Calculated properties

RPBE//r²SCAN+rVV10 gives the etch step *RuF + *F → RuF2(g) (the Ru is an adatom, and takes F from the terrace) on RuAl(110) with 4.0 F per nm² on its terrace (1.00 nm² cell) (remark: not checked against measurements; its electronic state is in doubt; r2SCAN+rVV10's magnetism here may be an artefact; the open-shell product is less sure) an overall barrier including desorption (largest rise from any state to a later one) of 3.61 eV.